Formula; Space group; System; Method; Remark; Result
monoclinic tin(II) hydrogen phosphate; P2₁/c; (111̄) facet; r2SCAN+rVV10; -; γ_surf 0.44 J/m²
orthorhombic In1 Mg2 Rh3; Cmmm; (100) facet, slab: large; RPBE; -; E_ads of CO (RPBE) -2.04 eV
orthorhombic Ho2 S4 Zn1; Pnma; -; HSE06; 4f levels left out; "calculated smallest valence-to-conduction band separation at the same k-point 3.33 eV; calculated Eg (with SOC) 3.29 eV"
wurtzite-stannite Cu₂HgSiS₄; -; (010) facet; HSE06, as a correction to r2SCAN+rVV10; -; "HSE06 depth of the valence band maximum below the vacuum level 5.86 eV; HSE06 electron affinity 4.18 eV"
ThCr2Si2-type SmCo₂Si₂; -; -; PBEsol; -; "shear modulus of elasticity 98 GPa; E 243 GPa"
alacranite (As₈S₉); -; (001) facet; r2SCAN+rVV10; -; γ_surf 0.19 J/m²
tetragonal Na1 Nd1 O2; I4₁/amd; -; r2SCAN; -; average volume per atom 15.4 A^3/atom
Cd2SeS; P3m1; (10-10) surface; r2SCAN+rVV10; -; "semilocal EA 4.89 eV; VBM depth below vacuum (semi-local functional) 6.07 eV"
tetragonal thallium indium diselenide; I4/mcm; -; r2SCAN+rVV10; -; magnetic moment per atom 0.00 μ_B/atom
rhombohedral Ag1 P2 Sb1 Te6; R3̄; (0001) facet; r2SCAN+rVV10; -; IP 5.26 eV
Sc2AgTe; Cmcm; -; r2SCAN; -; average volume per atom 23.2 A^3/atom
trigonal S1 Se1 Zr1; P3m1; -; HSE06+D3; -; average volume per atom 22.6 A^3/atom
monoclinic Ge4 Lu6 O17; P2/c; -; DD-RSH-CAM with spin-orbit coupling; -; calculated DD-RSH-CAM minimum direct gap minus fundamental gap 0.00 eV
CdZn2S3; Cmc21; (110) surface; r2SCAN; -; γ_surf 0.47 J/m²
monoclinic Ir2 Si1 Y2; C2/c; N in an interstitial position (Nᵢ); r2SCAN; in a cell of 20 atoms; "binding energy of a single interstitial N atom 1.45 eV; change in cell volume induced by one extra nitrogen atom 5.2 Å³"
orthorhombic Ge1 S1 Se1; I2₁2₁2₁; (100) facet; r2SCAN+rVV10; -; "VBM depth below vacuum (semi-local functional) 6.36 eV; semilocal EA 4.28 eV"
monoclinic O12 Sr4 Ti1 Zr3; P2₁; (100) facet; r2SCAN; -; γ_surf 2.26 J/m²
LiBeAs; P4/nmm; -; DD-r2SCANH with spin-orbit coupling; -; DD-r2SCANH minimum direct gap minus fundamental gap 0.33 eV
triclinic Ca7 Co6 O19; P1; -; r2SCAN; -; formation enthalpy -2.06 eV atom⁻¹
monoclinic Al2 Ga1 N3; Cm; -; HSE06; -; formation enthalpy -1.19 eV atom⁻¹
orthorhombic Cd1 Hg2 S1 Te2; Cmc2₁; -; r2SCAN+rVV10; -; "theoretical density 7.09 g/cm^3; formation energy with respect to competing phases 57 meV per atom; cohesive energy per atom 2.11 eV atom⁻¹"
orthorhombic Mo1 Rh2; Pnma; -; r2SCAN; -; "shear modulus of elasticity 143 GPa; E 368 GPa"
orthorhombic Cd1 Se3 Zn2; Imm2; -; r2SCAN+rVV10; -; formation enthalpy -0.79 eV atom⁻¹
rhombohedral Co3 Ni2; R3̄m; -; r2SCAN; -; formation enthalpy 0.01 eV atom⁻¹
tetragonal Au1 Pd1; I4₁/amd; -; r2SCAN; -; "theoretical density 15.57 g/cm^3; formation energy with respect to competing phases -11 meV per atom; cohesive energy per atom 3.87 eV atom⁻¹; electronic density of states at the Fermi level N(EF) 0.34 per eV per atom"
tetragonal S32 Si15 Sn1; I4̄; -; r2SCAN; -; r2SCAN high-frequency relative permittivity 4.64
monoclinic O32 Se15 Zr1; Cm; -; HSE06+D3; -; "calculated Eg (with SOC) 4.77 eV; theoretical density 4.33 g/cm^3; formation energy with respect to competing phases 47 meV per atom"
tetragonal Ge1 In2 N4 Zn1; I4̄2m; -; r2SCAN, averaged at 300 K, over all directions; -; average effective mass of holes 1.02 m_e
KLiSi2O5; P21; -; r2SCAN; -; bulk modulus 46 GPa
hexagonal palladium(II) selenide; P6₃/mmc; -; r2SCAN+rVV10; -; magnetic moment per atom 0.00 μ_B/atom
tetragonal O32 Pd23 Ru1 Sr8; I4̄m2; -; r2SCAN; -; average volume per atom 12.5 A^3/atom
W5Si3-type pentavanadium trisilicide; -; (110) facet; r2SCAN; -; γ_surf 2.77 J/m²